Q: What does r2SCAN+rVV10 give for stannite CuZn2GaSe4 [I-42m]?
A: The density is 5.47 g/cm³, the energy above competing phases is 4 meV/atom and the cohesive energy is 3.35 eV/atom.